First-principles data

At the r2SCAN meta-GGA level, cleavage along the (100) plane of ruthenium in Fm-3m (cut between atomic planes 1.89 Å apart) (remark: r2SCAN probably overstates the clean faces' magnetism) shows a traction at a rigid opening displacement of 1.4 Å of 26.3 GPa, a traction at a rigid opening displacement of 1.9 Å of 14.5 GPa, a traction at a rigid opening displacement of 2.6 Å of 5.75 GPa and a traction at a rigid opening displacement of 3.6 Å of 1.45 GPa. At the r2SCAN meta-GGA level, Mg on Si's site in WSi2 in I4/mmm (remark: not checked against measurements; may not be converged with the cell's size) shows a dissolution energy of Mg with elemental bulk Mg and Si as reference states of 1.17 eV. At the HSE06 hybrid DFT level, a substitutional Au impurity at the In site (Au_In) in zinc-blende indium phosphide (net spin 3 μB at charge +1 and 2 μB at charge 0) (remark: the spin is unsure; such energies were too low in their lab check) shows a classical (Franck-Condon) emission energy for radiative electron capture at charge +1 of 1.15 eV and an E_abs for hole photoemission to the valence band from q = +1 (vertical) of 0.20 eV. At the HSE06 hybrid DFT level, polar orthorhombic (Pca21) HfO2 with C on 3.12% of the cation sites (stress-free, one quasi-random Hf31CO64 cell) (remark: not checked against measurements) shows a VRH bulk modulus of 209 GPa and a Hill-averaged shear modulus of 109 GPa. At the B3LYP-D4/C-PCM level, the first transition state in the aqueous cleavage of the Si-C bond of Si(OH)3-CH2SiH3 (a cluster model of SiC or SiCO) by OH⁻ (4 further explicit waters, etchant at 1 mol/L, associative path; at this point: Si-O forms and H transfer) shows a Si–C(leaving group) distance of 1.862 Å, a magnitude of the imaginary frequency ν‡ of 196 cm⁻¹, a Si-O distance (forming bond) of 2.327 Å and an attack angle relative to the bond to the leaving group of 86 °. At the r2SCAN+rVV10 level, CdTiO3 crystallized in a perovskite lattice (stress-free, space group Pna21, pseudocubic axes a ≤ b ≤ c) (remark: not checked against measurements) shows a mean polar displacement Δ_Ti along a of 0.000 Å, a mean Ti polar displacement along the b axis of 0.000 Å and an average polar shift of Ti in the c direction of 0.076 Å. At the r2SCAN+rVV10 level, the band of the Ge-B stretch of BH2 bonded to Ge (one mode per cell) at the reacting site after the step BH3(g) → BH2* + H* (at neighbouring atoms of two dimers in one row (bare Si and bare Ge)) on (2×1) reconstruction of clean Si(001) (2.4 nm² cell) (remark: the product may have lower forms) shows an ω_harm of 572 cm⁻¹ and a harmonic band position after H → D exchange of 528 cm⁻¹. According to HSE06 on r2SCAN geometries, an O atom (bonded to 1 In, 1 Ga and 1 Zn; 3.58 Å from the defect) at an O vacancy (charge +2; the missing O was bonded to 3 In; nearest metals In at 2.5 Å, In at 2.5 Å, In at 2.5 Å, In at 3.3 Å and Zn at 3.4 Å) in amorphous In-Ga-Zn-O (In:Ga:Zn = 2:1:2) (remark: such values missed their lab check; a learned potential made the glass; includes a lasting rearrangement of the glass) has a ¹⁷O quadrupole coupling C_Q (eQV_zz/h) of -2.90 MHz. According to r2SCAN on r2SCAN+rVV10 geometries, a surface Zn atom (bonded to 4 O; 3.5 Å below the adsorbate-free surface's top heavy atom; one of 2 alike) beside reacted AlEt3 (split into C4H10Al (on O) and C2H5 (on Ga)) on amorphous InGaZnO4 with a surface OH density of 6.9 nm⁻² (coverage 0.86 per nm²) (remark: one small patch, and a learned potential made the glass; the surface is metastable, as it has a lower form; other products may be lower) has a ground-state QTAIM charge of Zn of 1.31 e, a final-state Bader charge of Zn, including the core-hole charge of 1.91 e and a spread of initial-state Zn 2p3/2 binding-energy shifts over like sites (maximum minus minimum) of 0.33 eV. At the RPBE//r2SCAN+rVV10 level, a neutral Sn atom on Ge's site in H-terminated Ge(110) (1.36 nm² cell) (remark: r2SCAN+rVV10 missed its lab check) shows an E_seg(6→surface), negative = favourable of 0.01 eV, an E_seg (layer 6 → layer 2), negative if favorable of -0.06 eV, a segregation energy, 6th atomic layer → 3rd atomic layer (negative = favourable) of -0.02 eV and a segregation energy from layer 6 to layer 4, negative if favorable of -0.01 eV. According to harmonic transition-state theory on rev-vdW-DF2, the reaction SiCl3OC(CH3)(CHC(CH3)(O))* → acac* + SiCl3* on Si-terminated NiSi2(111) (acac: acetylacetonate) (remark: this method missed its lab check on barriers; a lower, chelated state may have been missed; only an estimate, as no saddle converged) has a log10 of the forward rate coefficient in s⁻¹ at 200 °C of 0.9, a log10 of the forward rate coefficient in s⁻¹ at 300 °C of 3.0 and a log10 of the forward rate coefficient in s⁻¹ at 400 °C of 4.5. At the harmonic transition-state theory on RPBE//rev-vdW-DF2 level, the splitting of Co(CH2CHCH2)(CO)3* into Co(CH2CHCH2)(CO)2* and CO* on the CoSi2(111) surface with silicon as the outermost layer shows a log10 k_b (s⁻¹ per site, unit coverages) at 300 °C of -2.9 and a log10 of the reactive uptake coefficient per gas-surface collision at T = 300 °C of -16.4.